formula, system, functional, remark, distance from Te to Ge (the 4 nearest Ge) [Å]
α-germanium, "substitutional Te, in the q = +2 charge state", DFT (PBEsol), "from a small supercell, whose images affect the defect strongly", 2.72